Task: estimate the PBEsol + spin-orbit coupling result for YTaB4 (P6/mmm, No. 191).
Answer: electron–phonon mass-enhancement parameter λ 0.19, percentage of the electron-phonon coupling constant λ from the three lowest branches 31 %, SC transition temperature (Tc) 0.00 K, superconducting critical temperature T_c (anisotropic calculation) 0.00 K, electronic heat capacity coefficient renormalised by electron-phonon coupling 2.4 mJ/(K² mol of formula units) and DOS at E_F summed over both spin channels 0.14 per eV per atom

Task: estimate the r²SCAN result for DyNiGe (Pnma, No. 62).
Answer: electron–phonon mass-enhancement parameter λ 0.47, percentage of the electron-phonon coupling constant λ from the three lowest branches 16 %, superconducting critical temperature T_c in the absence of 4f moments 0.70 K, superconducting transition temperature from an anisotropic calculation without 4f moments 0.76 K, McMillan estimate of T_c with the 4f electrons treated as non-magnetic 0.78 K and superconducting transition temperature from the Allen–Dynes equation without 4f moments 0.80 K